formula  symmetry  functional  ε<sub>1</sub> at 633 nm  absorptive part ε<sub>2</sub> of the complex permittivity for 633 nm light
YbAuSb  P6<sub>3</sub>mc  DFT (r2SCAN)  15  14
SrAuZn<sub>11</sub>  C2/m  DFT (r2SCAN)  -17  26
SbTe5  P2/m  r²SCAN+rVV10  -28  24
CaY<sub>2</sub>ScS<sub>4</sub>  P2/m  DFT (r2SCAN)  -4.1  1.7
AgNiF<sub>2</sub>  R-3m  r²SCAN+U+rVV10  -1.4  0.49
PdGe2  Fm-3m  DFT (r2SCAN)  -2.4  22
Ti<sub>4</sub>IrAg  P4/mmm  DFT (r2SCAN)  2.2  27
Pd<sub>4</sub>AuSb  C2/m  DFT (r2SCAN)  -8.8  16